DFT results

[HSE06] Ge (germanium), H in an interstitial position (H_i), q = -1 (remark: from a small supercell, whose images affect the defect strongly): d(H–Ge) for the 8th–10th nearest Ge atoms = 2.96 Å, H–Ge stretching force constant for the 8th to 10th nearest Ge atoms = 0.1 eV/Å²
[r2SCAN] zinc-blende GeSi (F-43m), interstitial H, ordered model, charge -1: d(H–Ge) for the 4th–6th nearest Ge atoms = 2.97 Å, H–Ge stretching force constant for the 4th to 6th nearest Ge atoms = 0.2 eV/Å²